Simulation summary

According to DFT (r2SCAN), CdKCl₂Br (P4/mmm) has a one-third of the trace of the high-frequency dielectric tensor of 3.131, a polarization-averaged long-wavelength refractive index of 1.769 and a ne − no of 0.054.

According to TASK, YSc2In3S6 (C2/m) has a theoretical Eg^dir of 1.929 eV.